Computed values

Formula & System & Method & Remark & Result \\
\hline
wz-Al$_{0.75}$Sc$_{0.25}$N with a cation-site Y concentration of 8.33% & (0001) film, +1% biaxial strain, one Al$_{32}$Sc$_{12}$Y$_{4}$N$_{48}$ SQS, single-domain & r2SCAN & the same calculation in r2SCAN+rVV10 missed its lab check & d$_{33}$,f along the film normal 12.40 pm/V \\
the second intermediate in the aqueous cleavage of the B-O bond of B(OH)2-OSi(OH)3 (a cluster model of borosilicate glass) by HF with HCl & 3 further explicit waters, etchant at 1 mol/L, its parts already together, associative path; at this point: adduct & ωB97M-V/SMD//B3LYP-D4 & - & B-O Wiberg bond order (bond to the leaving group) 0.51; intrinsic atomic orbital partial charge on the central boron atom 0.98 e; q$_{IAO}$(leaving O) -0.77 e; B-F Wiberg bond order (new bond) 0.75 \\
isolated neutral He–F atom pair & ΔE = E$_{pair}$ − ΣE_atom, lowest electronic state identified & scalar-relativistic r2SCAN & not checked against measurements & interatomic potential at 1.2 Å 2.136 eV; interatomic potential at 1.3 Å 1.375 eV; interatomic potential at 1.4 Å 0.881 eV; interatomic potential at 1.5 Å 0.561 eV; interatomic potential at 1.6 Å 0.354 eV; interatomic potential at 1.8 Å 0.135 eV \\
the first transition state in the aqueous cleavage of the Si-N bond of Si(NH2)2F-NHSiH3 (a cluster model of silicon nitride) by HF2⁻ & 2 further explicit waters, etchant at 1 mol/L, associative path; at this point: Si-F forms & B3LYP-D4/C-PCM & - & Si–N distance to the leaving group 1.717 angstrom; imaginary-mode frequency ν$_{i}$ (magnitude) 96 cm⁻¹; Si···F distance for the bond being formed 2.490 angstrom; attack angle relative to the bond to the leaving group 80 deg \\